Crystal	Symmetry	Case	Method	Remark	Result
Ca2IrPd3Sb4	No. 115	193Ir Mössbauer parameters	r2SCAN	-	iridium quadrupole splitting Δ -1.29 mm/s; electric field gradient (EFG) V_zz at iridium nuclei -8.37 ×10²¹ V/m²; EFG asymmetry (Ir) 0.00
W2MnRh9	No. 123	-	r2SCAN+SOC	-	orbital moment μ_L of Mn for spins parallel to the c axis 0.032 μB; Mn orbital moment for magnetization along the a axis 0.028 μB
BaAl2Si2	No. 63	-	r2SCAN+SOC	The undoped crystal's own electrons and holes change the coefficient by 10 μV/K or more up to 10²¹ per cm³ at 300 K, up to 10²¹ at 600 K and up to 10²¹ at 900 K, and the second set's often at heavier doping and lower temperature too. Those values, of which some even have their sign reversed, hang on the overlap, and on giving electrons and holes the same relaxation time. r2SCAN can close a real gap	thermopower of the undoped material at 600 K assuming DOS-proportional scattering 6 uV/K
Hg(NO3)(OH)	P21/c	Li on Hg's site	r2SCAN+rVV10 with HSE06 band edges	-	classical electron capture barrier for charge state 0 0.26 eV
ZnBe3Te4	No. 215	interstitial beryllium	r2SCAN with HSE06 band edges	further charges may be stable	(2+/+) CTL above the VBM 0.96 eV; (2+/+) CTL below the CBM 1.75 eV; (+/0) CTL above the VBM 1.39 eV; donor ionization energy (+/0) 1.32 eV
PbAs2O6	P-31m	Pb vacancy	r2SCAN with HSE06 band edges	-	(-/2-) CTL above the VBM 0.33 eV; (-/2-) CTL below the CBM 3.53 eV
non-crystalline Sb18Si10Se72	-	-	a learned potential	the network and its density may be an artifact of the potential	mean coordination number ⟨r⟩ 2.406
CdZn4Se5	No. 160	-	r2SCAN	-	hole-polaron mass m_pol 1.4 m_0
Mn4ZnGa3	No. 47	-	r2SCAN	-	universal elastic anisotropy (A_U) 1.2
CaYCuTe3	No. 11	-	r2SCAN+SOC	The undoped crystal's own electrons and holes change the coefficient by 10 μV/K or more up to 10¹⁸ per cm³ at 600 K and up to 10¹⁹ at 900 K, and the second set's often at heavier doping and lower temperature too. Those values, of which some even have their sign reversed, hang on the gap, and on giving electrons and holes the same relaxation time. r2SCAN usually makes a gap too narrow. HSE06 gives these bands a gap of 0.92 eV	thermoelectric power of the undoped crystal along its lowest-resistivity direction at 300 K 20 uV/K; thermoelectric power of the undoped crystal along its lowest-resistivity direction at 600 K 2 uV/K
ZrPd6Au5	No. 65	-	r2SCAN	-	EFG asymmetry (Zr) 0.06
Ba6Pd2Ga	No. 69	-	r2SCAN+rVV10	-	magnitude of the Ga quadrupole coupling constant 4.57 MHz; highest nuclear quadrupole resonance frequency of gallium 2.63 MHz
Sr4MnTi3O12	No. 229	-	r2SCAN+SOC	-	m_orb(Mn) for M ∥ [011] -0.015 μB; Mn orbital moment for magnetization along the a axis -0.015 μB
NbFeNiRu	No. 47	-	r2SCAN+SOC	-	Ni orbital moment for magnetization along the a axis 0.007 μB; Ru orbital moment for magnetization along the a axis 0.014 μB
AgC2N2H4S	No. 2	-	r2SCAN+rVV10 and r2SCAN	-	hole-polaron mass m_pol 5.4 m_0
Tl2PbOsO6	R-3	-	r2SCAN	-	electric field gradient (EFG) V_zz at lead nuclei 2.82 ×10²¹ V/m²; electric field gradient (EFG) V_zz at osmium nuclei -1.53 ×10²¹ V/m²; EFG asymmetry (Os) 0.00